Compound & System & Theory & Remark & net Bader charge of the xenon atom [e] & Maximum displacement d_max of any glass atom [angstrom] & Deformation energy of the glass [eV] \\
\hline
amorphous SiBCN network in which 8% of the atoms are hydrogen (simulation cell Si28B24N54C8H10) & one Xe atom, at one cell's bottleneck, in a ring of 5 Si, 4 B, 1 C and 8 N atoms, centred 1.65 Å from the nearest atom of the undisturbed glass, closest contact Xe to H 2.00 Å, at the transition state & r2SCAN+rVV10 & the glass is a bond-switching model & 0.07 & 0.38 & 0.63 \\